Simulation summary

entrance-channel complex of the gas-phase Ga(CH3O)F2 + CH3OH → Ga(CH3O)2F + HF protolysis, in the singlet electronic state by PBE0-D3(BJ)//ωB97X-D3(BJ) (remark: not checked against measurements) => enthalpy at 298 K with respect to the infinitely separated reactants -99.2 kJ mol⁻¹
tungsten carbide in P-6m2, freestanding 0.71 nm (0001) film, 5 atomic layers, W-terminated on both sides, ordered Cl adlayer of 6.8 atoms/nm² on the top surface, T = 300 K, transport along [1-100] by DFT-r2SCAN (remark: not checked against measurements; the adsorbed atoms are so close that they probably repel and overlap) => ballistic Landauer conductance per unit width at μ − EF = -0.2 eV 4.17 G₀/nm, ballistic Landauer conductance per unit width at μ − EF = -0.1 eV 4.42 G₀/nm, ballistic Landauer conductance per unit width at μ − EF = +0.1 eV 4.81 G₀/nm, ballistic Landauer conductance per unit width at μ − EF = +0.2 eV 4.55 G₀/nm
gaseous nitrous oxide (N2O), O atom (bonded to N), isolated molecule by CCSD(T) with a fixed core hole on r2SCAN+rVV10 geometries => ΔBE(O 1s) vs. gas-phase H2O (reference O bonded to 2 H) 1.68 eV
monoclinic gallium oxide, nearest-neighbor Mg_Ga–Sn_Ga pair, charge 0, on the Ga site with 6 O at 1.94 to 2.07 Å, atom: O with 1 Ga at 1.82 Å, 1 Sn at 1.99 Å and 1 Mg at 2.04 Å, 2.0 Å from the defect by HSE06 ΔSCF on r2SCAN geometries (remark: such values missed their lab check) => O 1s binding energy shift with respect to the corresponding site in the pristine bulk -0.07 eV, O 1s binding energy minus its site-averaged value in the defect-free lattice -0.30 eV